DFT results

PET-OMat-S (machine-learned potential) predicts that CoRuCu₂Al₈ [I4/mmm, no. 139] has a ΔH_f of -0.25 eV/atom.
HSE06@PBE predicts that the (110) surface of NaLiSe [F-43m, no. 216] (4.6 Å thick film) (remark: doubtful: the cells may differ in a second way, such as a distortion that only some of them made, so their differences needn't come from the stated change) has a calculated minimum direct band gap of 3.239 eV.
DFT (PBEsol) predicts that a neutral Al_Rh center in Rh₃Al [P6₃/mmc, no. 194] (24-atom cell, Rh-rich growth conditions) has a ΔE_f of 0.60 eV.
rVV10 gives the (001) surface of SnGe [Pmma] (6.3 Å film, hydrogen-capped) an ionization energy of 5.10 eV.
DFT (PBE) predicts that a neutral Li_In center in tetragonal LiInO₂ (biaxially strained by +1.2% in the (001) plane, supercell of 32 atoms, pure-element chemical potentials) (remark: doubtful: it includes the strain energy of another functional's geometry) has a ΔE_f of 2.76 eV.
DFT (PBE) gives a neutral Co_Pt center in PtCoO₂ delafossite (28-atom supercell) an electronic density of states near the Fermi level (within about 0.4 eV) of 0.303 states/eV per atom, a spin polarization near the Fermi level of -18.71 %, a total spin moment per cell of 0.948 Bohr magnetons and a maximum local spin moment of 0.919 Bohr magnetons.
DFT-LDA gives the (100) surface of K₃Na₂Cl₅ [Immm, no. 71] (8.3 Å thick film) a calculated band gap E_g of 4.29 eV.
TPSS gives Sr₅Sb₂PO₁₂ [P-1, no. 2] an electronic density of states near the Fermi level (within about 0.4 eV) of 0.094 states/eV per atom.